Task: estimate the r²SCAN result for orthorhombic Ba$_{4}$PdPt$_{3}$ (space group No. 25).
Answer: intensity reflection coefficient at 450 nm 42 %, intensity reflection coefficient at 550 nm 43 %, intensity reflection coefficient at 633 nm 42 % and intensity reflection coefficient at 650 nm 42 %

Q: What does r²SCAN give for La3Zn2In (space group Cmmm)?
A: The intensity reflection coefficient at 450 nm is 60 %, the intensity reflection coefficient at 550 nm is 61 %, the intensity reflection coefficient at 633 nm is 59 % and the intensity reflection coefficient at 650 nm is 59 %.

Q: What does r²SCAN give for cubic V$_{7}$Ru (space group No. 229)?
A: The intensity reflection coefficient at 450 nm is 55 %, the intensity reflection coefficient at 550 nm is 58 %, the intensity reflection coefficient at 633 nm is 59 % and the intensity reflection coefficient at 650 nm is 59 %.

Q: What does r²SCAN give for UN (space group R-3m)?
A: The intensity reflection coefficient at 450 nm is 41 %, the intensity reflection coefficient at 550 nm is 52 %, the intensity reflection coefficient at 633 nm is 46 % and the intensity reflection coefficient at 650 nm is 45 %.

Q: What does r²SCAN give for orthorhombic Ca$_{2}$YGa$_{4}$ (space group No. 71)?
A: The intensity reflection coefficient at 450 nm is 45 %, the intensity reflection coefficient at 550 nm is 52 %, the intensity reflection coefficient at 633 nm is 51 % and the intensity reflection coefficient at 650 nm is 51 %.

Task: estimate the r²SCAN result for monoclinic Pd$_{2}$Au$_{8}$Sn (space group No. 12).
Answer: intensity reflection coefficient at 450 nm 53 %, intensity reflection coefficient at 550 nm 61 %, intensity reflection coefficient at 633 nm 66 % and intensity reflection coefficient at 650 nm 67 %

Task: estimate the r2SCAN+rVV10 result for Ba2SiAsP (space group Pmmn).
Answer: intensity reflection coefficient at 450 nm 34 %, intensity reflection coefficient at 550 nm 28 %, intensity reflection coefficient at 633 nm 38 % and intensity reflection coefficient at 650 nm 40 %

Q: What does r²SCAN give for tetragonal Cr$_{2}$FeCo$_{9}$ (space group No. 123)?
A: The intensity reflection coefficient at 450 nm is 64 %, the intensity reflection coefficient at 550 nm is 63 %, the intensity reflection coefficient at 633 nm is 66 % and the intensity reflection coefficient at 650 nm is 67 %.